Calculated properties

Rb4HICl2 (Cmmm) by DFT-PBEsol → polycrystalline shear modulus in the Voigt-Reuss-Hill approximation 7.10 GPa, VRH Young's modulus 18.00 GPa, ω_max(Γ) of the simulation cell 496.6 cm^-1, Poisson's ratio from the Hill-averaged bulk and shear moduli 0.269, aggregate compressional wave velocity VP 2.677 km s⁻¹, transverse elastic wave velocity in the polycrystal 1.506 km s⁻¹
Cd2GeSiAs4 (I-42m) by MACE-MPA-0 (machine-learned potential) → polycrystalline shear modulus in the Voigt-Reuss-Hill approximation 14.74 GPa, VRH Young's modulus 40.36 GPa, C11 56.65 GPa, C12 39.58 GPa, C13 52.40 GPa, C33 93.36 GPa
Al2STeSe (Cc) by DFT-PBEsol → polycrystalline shear modulus in the Voigt-Reuss-Hill approximation 18.33 GPa, VRH Young's modulus 45.24 GPa, ω_max(Γ) of the simulation cell 465.6 cm^-1, ΔH_mix relative to Al2SSe2 (Imm2) and Al2STe2 (Imm2) 8.047 meV atom⁻¹, Poisson's ratio from the Hill-averaged bulk and shear moduli 0.234, aggregate compressional wave velocity VP 3.757 km s⁻¹
In3GaGe4O14 (R-3m) by MACE-MPA-0 (machine-learned potential) → polycrystalline shear modulus in the Voigt-Reuss-Hill approximation 67.69 GPa, VRH Young's modulus 180.8 GPa, ω_max(Γ) of the simulation cell 759.3 cm^-1, Poisson's ratio from the Hill-averaged bulk and shear moduli 0.336, aggregate compressional wave velocity VP 6.462 km s⁻¹, transverse elastic wave velocity in the polycrystal 3.213 km s⁻¹
K2TlAsI6 (R3) by SevenNet-l3i5 (machine-learned potential) → polycrystalline shear modulus in the Voigt-Reuss-Hill approximation 1.45 GPa, VRH Young's modulus 3.95 GPa, C11 7.65 GPa, C12 5.21 GPa, C13 3.47 GPa, C33 5.57 GPa
K2MgCdBi2 (P-4m2) by PET-OMAD-S (machine-learned potential) → polycrystalline shear modulus in the Voigt-Reuss-Hill approximation 12.02 GPa, VRH Young's modulus 30.09 GPa, C11 45.62 GPa, C12 9.62 GPa, C13 11.11 GPa, C33 29.85 GPa
Mg3La3AlGa2Si3 (C2) by PET-OMat-S (machine-learned potential) → polycrystalline shear modulus in the Voigt-Reuss-Hill approximation 20.72 GPa, VRH Young's modulus 55.37 GPa, Poisson's ratio from the Hill-averaged bulk and shear moduli 0.337, aggregate compressional wave velocity VP 4.424 km s⁻¹, transverse elastic wave velocity in the polycrystal 2.196 km s⁻¹, θD from elastic constants 254.9 K
In2BiSe (R-3m) by PET-OMat-S (machine-learned potential) → polycrystalline shear modulus in the Voigt-Reuss-Hill approximation 8.79 GPa, VRH Young's modulus 24.70 GPa, C11 57.06 GPa, C12 35.80 GPa, C13 37.45 GPa, C33 56.22 GPa
Ba2SrSnO (P4/mmm) by DFT-PBEsol → polycrystalline shear modulus in the Voigt-Reuss-Hill approximation 29.83 GPa, VRH Young's modulus 72.86 GPa, ω_max(Γ) of the simulation cell 204.1 cm^-1, ΔH_mix relative to Ba3SnO (Pm-3m) and Sr3SnO (Pm-3m) 18.39 meV atom⁻¹, Poisson's ratio from the Hill-averaged bulk and shear moduli 0.221, aggregate compressional wave velocity VP 3.879 km s⁻¹
Cu2HgSiSe4 (I-42m) by DFT-PBEsol → polycrystalline shear modulus in the Voigt-Reuss-Hill approximation 25.07 GPa, VRH Young's modulus 67.14 GPa, C11 92.25 GPa, C12 60.03 GPa, C13 59.17 GPa, C33 84.82 GPa
ZnIn2SnSb4 (I-42m) by PET-OMat-S (machine-learned potential) → polycrystalline shear modulus in the Voigt-Reuss-Hill approximation 17.52 GPa, VRH Young's modulus 45.40 GPa, C11 50.23 GPa, C12 30.14 GPa, C13 29.99 GPa, C33 52.33 GPa
Ga5P4Sb (I-4m2) by MACE-MPA-0 (machine-learned potential) → polycrystalline shear modulus in the Voigt-Reuss-Hill approximation 37.66 GPa, VRH Young's modulus 96.23 GPa, C11 124.0 GPa, C12 37.30 GPa, C13 55.75 GPa, C33 103.5 GPa
RhCuAg3 (Cm) by MACE-MPA-0 (machine-learned potential) → polycrystalline shear modulus in the Voigt-Reuss-Hill approximation 33.47 GPa, VRH Young's modulus 90.99 GPa, ω_max(Γ) of the simulation cell 173.4 cm^-1, ΔH_mix relative to RhCu4 (I4/m) and RhAg4 (I4/m) 55.44 meV atom⁻¹, Poisson's ratio from the Hill-averaged bulk and shear moduli 0.359, aggregate compressional wave velocity VP 3.881 km s⁻¹
Ni3PdGa8 (Pm-3m) by MACE-MPA-0 (machine-learned potential) → polycrystalline shear modulus in the Voigt-Reuss-Hill approximation 26.95 GPa, VRH Young's modulus 73.53 GPa, C11 112.7 GPa, C12 79.11 GPa, C44 36.98 GPa, Poisson's ratio from the Hill-averaged bulk and shear moduli 0.364
Fr2ZnTe2 (Ibam) by DFT-PBEsol → polycrystalline shear modulus in the Voigt-Reuss-Hill approximation 5.84 GPa, VRH Young's modulus 15.61 GPa, Poisson's ratio from the Hill-averaged bulk and shear moduli 0.336, aggregate compressional wave velocity VP 1.994 km s⁻¹, transverse elastic wave velocity in the polycrystal 0.991 km s⁻¹
YNiAl5 (P4/mmm) by MACE-MPA-0 (machine-learned potential) → polycrystalline shear modulus in the Voigt-Reuss-Hill approximation 75.61 GPa, VRH Young's modulus 180.8 GPa, C11 196.7 GPa, C12 37.19 GPa, C13 51.70 GPa, C33 220.8 GPa